Simulation summary

vacancy-ordered double perovskite cesium hexachlorotellurate by PBEsol -> hole effective mass mh* harmonically averaged over directions 2.076 m₀
WMoS3Se in P3m1, Re substituting for Mo, 1 in 4 by r²SCAN+D3(BJ) (remark: doubtful) -> calculated maximum bandgap in the neighbourhood of the Fermi energy 0.430 eV
diamond cubic elemental silicon in #227, (001) facet, slab thickness 8.2 Å, H-passivated by LDA -> γ (relative to bulk and molecular H2) 0.166 J/m²
orthorhombic LISe, (010) facet, 8.4 Å thick by r2SCAN -> ⟨dNN⟩ 2.520 Å, separation of the film's two opposite outermost atomic planes 6.935 Å, shortest interatomic distance d_min 2.445 Å